DFT results

compound; space group; theory; Rh–neighbour distance averaged over the 14 closest atoms [Å]; Co–neighbour distance averaged over the 14 closest atoms [Å]
Fe8CoRhPt2; C2/m; r²SCAN; 2.744; 2.716